First-principles data

We ran r2SCAN on BaPtIn6 [P4/mmm] and found that its shear modulus is 26.6 GPa, its modulus of elasticity is 69.2 GPa, its Poisson's coefficient ν is 0.30, its volumetric mass density is 8.00 g cm⁻³, its hydrostatic bulk modulus is 57.6 GPa and its A^U is 0.04.
When ordered LaAs0.75P0.25 [Cmmm] is calculated with r2SCAN+rVV10, the shear modulus is 45.7 GPa, the modulus of elasticity is 114 GPa, the Poisson's coefficient ν is 0.24, the volumetric mass density is 5.81 g cm⁻³, the hydrostatic bulk modulus is 73.4 GPa and the A^U is 0.73.
When Ti3PtN [I4/mcm] is calculated with r2SCAN, the shear modulus is 94.6 GPa, the modulus of elasticity is 247 GPa, the Poisson's coefficient ν is 0.31, the volumetric mass density is 8.61 g cm⁻³, the hydrostatic bulk modulus is 211 GPa and the A^U is 0.25.
We ran r2SCAN on Zn3In2O6 [P1] and found that its shear modulus is 45.6 GPa, its modulus of elasticity is 124 GPa, its Poisson's coefficient ν is 0.36, its volumetric mass density is 6.26 g cm⁻³, its hydrostatic bulk modulus is 144 GPa and its A^U is 0.14.
When LaMgPdCu [R3m] is calculated with r2SCAN, the shear modulus is 25.3 GPa, the modulus of elasticity is 67.3 GPa, the Poisson's coefficient ν is 0.33, the volumetric mass density is 6.43 g cm⁻³, the hydrostatic bulk modulus is 65.0 GPa and the A^U is 0.14.
When Nb4Ir5Sb5 [I-4] is calculated with r2SCAN, the shear modulus is 67.2 GPa, the modulus of elasticity is 178 GPa, the Poisson's coefficient ν is 0.32, the volumetric mass density is 10.9 g cm⁻³, the hydrostatic bulk modulus is 167 GPa and the A^U is 0.12.
We ran r2SCAN on SrSn(PO4)2 [C2/c] and found that its shear modulus is 46.1 GPa, its modulus of elasticity is 115 GPa, its Poisson's coefficient ν is 0.24, its volumetric mass density is 4.10 g cm⁻³, its hydrostatic bulk modulus is 67.0 GPa and its A^U is 0.73. Measurements on it find a density of 4.146 g/cm³ (single crystal, 298 K, X-ray density, single-crystal X-ray diffraction).
We ran r2SCAN on Tm2Au2In [P4/mbm] and found that its shear modulus is 39.7 GPa, its modulus of elasticity is 105 GPa, its Poisson's coefficient ν is 0.32, its volumetric mass density is 12.6 g cm⁻³, its hydrostatic bulk modulus is 95.7 GPa and its A^U is 0.42.
When ScAsTe [Pnma] is calculated with r2SCAN, the shear modulus is 47.4 GPa, the modulus of elasticity is 117 GPa, the Poisson's coefficient ν is 0.23, the volumetric mass density is 6.09 g cm⁻³, the hydrostatic bulk modulus is 73.0 GPa and the A^U is 0.21.
When BaFe2Nb2(PO4)6 [R3] is calculated with r2SCAN+U, the shear modulus is 50.2 GPa, the modulus of elasticity is 117 GPa, the Poisson's coefficient ν is 0.17, the volumetric mass density is 3.49 g cm⁻³, the hydrostatic bulk modulus is 54.7 GPa and the A^U is 0.72.
When CsAgMgS2 [Cmme] is calculated with r2SCAN+rVV10, the shear modulus is 12.7 GPa, the modulus of elasticity is 32.7 GPa, the Poisson's coefficient ν is 0.29, the volumetric mass density is 4.09 g cm⁻³, the hydrostatic bulk modulus is 26.1 GPa and the A^U is 0.29.
When Ca8Cr3N8 [C2/m] is calculated with r2SCAN, the shear modulus is 45.5 GPa, the modulus of elasticity is 115 GPa, the Poisson's coefficient ν is 0.26, the volumetric mass density is 3.19 g cm⁻³, the hydrostatic bulk modulus is 80.0 GPa and the A^U is 0.15.
We ran r2SCAN on CaCoIrSi2 [I-4m2] and found that its shear modulus is 91.8 GPa, its modulus of elasticity is 225 GPa, its Poisson's coefficient ν is 0.22, its volumetric mass density is 7.30 g cm⁻³, its hydrostatic bulk modulus is 133 GPa and its A^U is 0.14.
We ran r2SCAN on HfZrCoRh [F-43m] and found that its shear modulus is 62.3 GPa, its modulus of elasticity is 165 GPa, its Poisson's coefficient ν is 0.33, its volumetric mass density is 10.6 g cm⁻³, its hydrostatic bulk modulus is 160 GPa and its A^U is 0.00.
When NbBO4 [I41/amd] is calculated with r2SCAN, the shear modulus is 158 GPa, the modulus of elasticity is 399 GPa, the Poisson's coefficient ν is 0.26, the volumetric mass density is 5.23 g cm⁻³, the hydrostatic bulk modulus is 273 GPa and the A^U is 0.69. Measurements on NbBO4 (I41/amd) find a density of 5.27 g/cm³ (zircon type, X-ray density).
When antiperovskite Ni3ZnN is calculated with r2SCAN, the shear modulus is 76.1 GPa, the modulus of elasticity is 204 GPa, the Poisson's coefficient ν is 0.34, the volumetric mass density is 8.21 g cm⁻³, the hydrostatic bulk modulus is 216 GPa and the A^U is 0.62.